Computed values

## LiNbO3-type InFeO3 in #161, (11-20) plane strained biaxially by +1%
r2SCAN results
remark: not the ground state
relative change in the (11-20) interplanar spacing: -0.824 %

## Co2Ni2As3P in #25, under 10 GPa
PBEsol results
length of lattice vector a: 3.462 angstrom
unit-cell parameter b: 4.842 angstrom
unit cell dimension c: 5.956 angstrom
crystallographic density D_x: 8.166 g/cm³
mean NN distance: 2.292 angstrom
d_min(Ni–first shell): 2.308 angstrom

## Ba2LaSbO6 in #148, +2% equibiaxial strain in (0001), other strain components zero
PBE results
E_strained − E_unstrained: 10.59 meV atom⁻¹
mean in-plane stress (negative in compression): 4.877 GPa

## Sc4InN5 in #166, (0001) plane strained biaxially by +1%
r2SCAN results
atomic volume: 11.9 Å^3/atom